Computed values

orthorhombic Pd13Fe3 [No. 38], neutral Pd vacancy (site 5 of 7), supercell size: 32 atoms by r²SCAN => N(E) within ~0.4 eV of EF 0.703 states/eV per atom, spin polarisation in the vicinity of the Fermi level -47.20 %, net spin magnetic moment per cell 28.59 μB, highest spin moment of any atom 3.592 μB
orthorhombic GaCu2Ca2 [No. 71], (100)-oriented surface, 8.5 Å thick film by r²SCAN => E_vac − EF 3.13 eV
ScNb2Si2 [P4/mbm], (100) surface, 17.1 Å film by r²SCAN => E_vac − EF 3.85 eV
FrRb2Au3 [P4/mmm], neutral Au vacancy (next to 6 Au and 8 Rb), 24-atom cell, from the pure elements by PET-MAD-S 1.6+D3(BJ) (machine-learned potential) => formation enthalpy 0.16 eV
Ti5MoZn4 [P4/mmm] by SevenNet-l3i5 (machine-learned potential) => VRH shear modulus G 28.97 GPa, E_VRH 80.30 GPa, elastic stiffness coefficient c11 137.8 GPa, elastic stiffness coefficient c12 115.6 GPa, elastic stiffness coefficient c13 107.8 GPa, elastic stiffness coefficient c33 123.3 GPa
ZrWO4 [I41/amd], Nb substituting for Zr, 1 in 4 by revTPSS (remark: doubtful: it includes the strain energy of another functional's geometry) => substitutional energy 3.20 eV
monoclinic Zn2CdSe3 [No. 11] by LDA => calculated minimum direct band gap 1.105 eV
tetragonal silver gallium telluride [No. 122], Co substitutional on Ag, 1 out of 10 by r²SCAN => lattice constant a 6.325 Å, unit-cell edge length c 12.20 Å, ⟨d⟩ from the doped site to its 4 NNs 2.599 Å, relative change in volume per atom -0.625 %